{"compound": "1,3-CHD/Ru(10-15)", "system": "1.69 nm² cell, chd: 1,3-cyclohexadiene", "method": "rev-vdW-DF2", "remark": "not checked against measurements; a forced packing, past saturation", "integral adsorption energy per adsorbate at 3.5 nm⁻² (negative if bound) [eV]": -1.71}